1. monoclinic MgZn3O4 (#8), +3% uniaxial deformation along [001], cell otherwise fixed: SevenNet-0 (machine-learned potential) energy relative to the unstrained structure 6.350 meV per atom, applied uniaxial stress (σ > 0 for tension) 5.440 GPa
2. trigonal CaAgCrF6 (#163): PBE+U maximum site-projected spin moment 2.910 μ_B
3. trigonal NbW2MoS8 (#156), under biaxial strain of +0.8% in the (0001) plane: PBE+D3(BJ) cell volume per atom 17.9 Å3/atom
4. CuPt-ordered InGaSb2, under biaxial strain of +2% in the (0001) plane: DFT (PBEsol) cell volume per atom 32.5 Å3/atom